Computed values

- amorphous Ga-Zn-O with Ga:Zn = 2:1, 20 non-hydroxyl O atoms (those within 4 Å of the defect) at an O vacancy holding two H (charge +2; as one H on metal and a hydroxyl; the missing O was bonded to 2 Ga and 1 Zn; nearest metals Ga at 1.8 Å, Ga at 1.9 Å, Zn at 3.2 Å, Ga at 3.4 Å and Ga at 3.5 Å): r2SCAN (remark: not checked against measurements; a learned potential made the glass; without the cell's charged background, about 0.2 eV higher per unit of positive charge) initial-state ⟨EB(defect) − EB(no defect)⟩ for the O 1s level of the same atoms 0.22 eV
- initially bare Si0.5Ge0.5(100), with buckled dimers (p(2×2)), after adsorbing 13.1 H per nm², 1.23 nm² cell: HSE06//r2SCAN+rVV10 (remark: a rebuilt layer, which a real surface needn't reach; one random arrangement of the alloy; r2SCAN+rVV10 missed its lab check on level shifts) modification-induced vacuum level shift, measured against the potential deep inside the slab -0.24 eV
- rhodium in Fm-3m, no. 225, randomly distributed substitutional Sn on Rh sites, c = 2.9/100 per lattice site: PBEsol typical dNN(Sn–Sn) 4.20 Å, typical dNN(Sn→Rh) 2.68 Å, typical dNN(Rh–Rh) 2.65 Å
- reaction Co(tmeda)Cl2(g) + H2O(g) → Co(s) + tmeda(g) + 1/2 O2(g) + 2 HCl(g), tmeda: tetramethylethylenediamine: rev-vdW-DF2 (remark: this method missed its lab check, putting depositions too far uphill) E_elec(products) − E_elec(reactants) 3.02 eV, ΔG at 200 °C with each gas at 1 bar 1.80 eV, ΔG at 300 °C with each gas at 1 bar 1.61 eV, ΔG at 400 °C with each gas at 1 bar 1.41 eV
- (101)-oriented alpha-cristobalite SiO2 with 4.9 Q3 Si-OH surface sites per nm², band of the bend of OH bonded to Si (mixed with the Si-O stretch of OH bonded to Si; motion of the slab's own bonds; the lower in wavenumber of 2 such; one mode per cell) at the reacting site before the step O-SiMe3* + Al2Me6 → O-Al2Me5* + SiMe4 (earlier: SiMe3(NMe2) binds at O-H and loses NMe2 as HNMe2), in-plane cell area of 1.6 nm²: rev-vdW-DF2 (remark: such values missed their lab check in r2SCAN+rVV10) ω_harm 866 1/cm
- the reaction Ir(acac)3* + O* → Ir(CH3C(O)CC(CH3)O)(acac)2* + OH* on Ir(211) precovered with 5.5 O per nm², 1.82 nm² cell, acac: acetylacetonate: rev-vdW-DF2 (remark: this method missed its lab check on clean surfaces' barriers; the layer rearranges into a higher form than its reference, and a lower one may exist; the search may have missed a lower arrangement of the layer; the clean surface's cell may differ in width) difference in gas-referenced transition-state energy between the covered and clean surfaces (covered − clean) 1.94 eV
- single Na atom adsorbed on Al(100): PBEsol (remark: the same calculation in r2SCAN+rVV10 missed its lab check on metal adatoms) adatom adsorption energy, E_ads = E(slab+atom) − E(slab) − E(atom) -1.757 eV
- a-InGaZnO (In:Ga:Zn = 1:3:6), Ga atom (with a share of the trapped electrons; neighbours O at 1.85, 1.88 and 1.90 Å; nearest metal Zn at 2.38 Å; 2.46 Å from the defect) at an O vacancy holding one H (charge -1; as H on metal; the missing O was bonded to 2 Ga and 1 Zn; nearest metals Ga at 1.7 Å, Zn at 1.9 Å, Ga at 2.5 Å, Zn at 3.2 Å and Ga at 3.3 Å): HSE06 on r2SCAN geometries (remark: such values missed their lab check; a learned potential made the glass; it may ionize in a larger cell; metals trap two of the electrons, and in HSE06 such forms are almost never as stable as charge +1) ⁷¹Ga quadrupole coupling constant (C_Q) 12.3 MHz, ηQ 0.75
- amorphous Ga-Zn-O with Ga:Zn = 1:1, O atom (neighbours Ga at 1.84 Å (which has 4 O), Ga at 1.92 Å (5 O), Zn at 1.97 Å (4 O)), quenched structure 6, no defects, broadening of 1 eV, energy axis shifted so the ZnO peak matches experiment: r2SCAN with a full core hole (remark: not checked against measurements; a learned potential made the glass) O K-edge absorption cross section at the 1st of 3 peaks 1.24 Mb, cross section at the 2nd of 3 maxima in the O K-edge NEXAFS 1.02 Mb, O K-edge NEXAFS cross section at the 3rd of 3 maxima 0.48 Mb
- breaking of the Y-O bond in a cluster model of Y2O3, YCl2(H2O)-OY(OH)2(H2O), on reaction with OH⁻ in the aqueous phase, 3 additional explicit water molecules, 1 M etchant, hydrolysis: PBE0-D3(BJ)/SMD//B3LYP-D4 (remark: this method missed its lab check; the metal has fewer neighbors than in many solids, so may react far more easily than its film; the metal may hold too few waters; ωB97M-V's barriers on metals are below measured ones; forms with a further bridge, which can be much lower, were left out) Gibbs free energy barrier at 25 °C (largest rise from the reactants or any preceding minimum) 50.9 kJ mol⁻¹, log10(k_Eyring/s⁻¹) per bond at 25 °C with 1 mol/L etchant 3.9
- surface reaction Si3H8(ads) → SiH3SiH2SiH2(ads) + H(ads) on Co/Si-terminated CoSi(100) initially covered with PF3 at 4.3 per nm², in-plane cell area 1.17 nm²: rev-vdW-DF2 (remark: this method missed its lab check on clean surfaces' barriers) reaction barrier measured from the adsorbed reactant 0.12 eV, apparent activation energy relative to the gas-phase reactant -1.06 eV
- rutile titanium dioxide in P42/mnm, no. 136, nickel atom occupying a titanium lattice site (NiTi), N↑ − N↓ equivalent to 2 μB at q = +2 and 1 μB at q = +1: HISS (remark: the same atoms are lower as another defect; the spin is unsure; one charge is never the lowest (negative U); depends on the cell's size; such values missed their lab check) vertical PL energy, conduction band electron captured by the defect at q = +2 2.04 eV
- CH3CH2I* → C2H5* + I* on Ru(0001) precovered with 5.9 CH3/nm², in-plane cell area 1.02 nm²: harmonic transition-state theory on optB88-vdW//rev-vdW-DF2 (remark: the same calculation in rev-vdW-DF2 missed its lab check on clean surfaces' barriers; any barrier to entering the layer is left out) log10(reaction probability per collision from the gas) at 300 °C, site blocking by the layer ignored 0.0
- Si dangling bond with one back bond each to Ge, O and Si near the SiO2/Si0.5Ge0.5(001) interface (Si0.5Ge0.5 strained to Si), 0.7 Å into the Si0.5Ge0.5 from interface 2, total charge 0, reaction: Si• + H2O → Si-OH + H: r2SCAN+rVV10 + transition-state theory with a kT/h prefactor (remark: one path at one site in one model; the released atom ends up bonded, not free; the bonds that change differ from those named; only one step of a longer route, starting from an intermediate; not checked against measurements) log10 of the ZPE-corrected reverse rate constant in s⁻¹ at 125 °C 3.5, log10 of the ZPE-corrected reverse rate constant in s⁻¹ at 400 °C 7.5
- freestanding Hf0.5Zr0.5O2 membrane with (001) faces and 6 cation layers, derived from the tetragonal P42/nmc polymorph, indices based on a 3.6 × 3.6 × 5.2 Å unit cell, layered Hf/Zr ordering, 4 adsorbed H2O per face, 26 Å² surface cell: r2SCAN on r2SCAN+rVV10 geometries (remark: not checked against measurements; it may have no barrier to the lower form; some molecules are loosely bound and turn easily; sensitive to the arrangement of H; only metastable) absolute electrostatic potential energy difference between the vacuum regions on either side of the slab 0.08 eV
- cubic indium oxide, oxygen-zirconium pair (O_i–Zr_In), defect charge -1, C1 point symmetry: RPBE at r2SCAN's lattice defect bond length d_O-Zr from a single-k-point calculation in the 80-site supercell 2.013 Å